Computed values

crystal; symmetry; system; functional; V/N [A^3/atom]
ZnIn2GeAs2P2; P-421m; 2 + 2 superlattice; DFT (PBEsol); 24